First-principles data

Q: What does DD-RSH-CAM with spin-orbit coupling give for tetragonal MgAl2GeN4 in I-42m, no. 121?
A: The calculated E_gap is 5.45 eV.

Q: What does r2SCAN meta-GGA give for the (103) face of tetragonal SrPt2Ge2 in I4/mmm, no. 139?
A: The workfunction is 3.69 eV.

Task: estimate the r2SCAN meta-GGA result for shandite-type Co3InSnS2.
Answer: magnetic moment per atom 0.00 μB/atom

Task: estimate the r2SCAN meta-GGA result for the (100) face of pyrite FeS2 in Pa-3, no. 205 (without spin polarization).
Answer: VBM depth below vacuum 5.22 eV

Q: What does Boltzmann equation in r2SCAN give for KSrI3 in R3c (temperature: 300)?
A: The r2SCAN Boltzmann-equation mean phonon linewidth relative to frequency at room temperature is 7.80 %.

Task: estimate the HSE06 with independent particles, at long wavelengths result for defect chalcopyrite ZnAl2Te4 (wavelength: 193).
Answer: independent-particle refractive index n(λ → ∞) from the HSE06 band structure 2.63 and HSE06 independent-particle birefringence in the long-wavelength limit 0.004

Task: estimate the r2SCAN+rVV10 result for the (001) surface of PbSe in I41/amd.
Answer: surface energy γ 0.24 J m⁻²

Q: What does HSE06 hybrid DFT give for orthorhombic RbSr10SnSb9 in Iba2, no. 45?
A: The calculated E_gap is 1.01 eV.

Task: estimate the r2SCAN meta-GGA result for W2IrAl2 in I4/mmm.
Answer: magnetic moment per atom 0.00 μB/atom

Task: estimate the r2SCAN meta-GGA result for rhombohedral Mn5FeBi3Sb3 in R3, no. 146.
Answer: magnetic moment per atom 1.83 μB/atom

Q: What does HSE06 hybrid DFT give for monoclinic Sc2Ti4O11 in Cc, no. 9?
A: The calculated smallest direct gap is 4.40 eV.

Q: What does r2SCAN+rVV10 give for tetragonal Ag3AuGa4Te8 in P-4, no. 81 (temperature: 300)?
A: The maximum directional lattice thermal conductivity at room temperature from the Boltzmann transport equation with r2SCAN is 0.66 W/mK, the isotropic average of the lattice thermal conductivity tensor at room temperature without isotopic disorder (phonon Boltzmann equation, r2SCAN meta-GGA) is 0.61 W/mK, the four-phonon scattering fraction for heat-carrying modes at room temperature from the Boltzmann transport equation with r2SCAN is 25.6 %, the Λ at κ_cum/κL = 0.5 (r2SCAN phonon BTE, 300 K) is 6.8 nm, the r2SCAN-BTE κl ∥ a at room temperature is 0.66 W/mK and the component of the lattice thermal conductivity tensor along b at room temperature (DFT-r2SCAN, BTE) is 0.66 W/mK.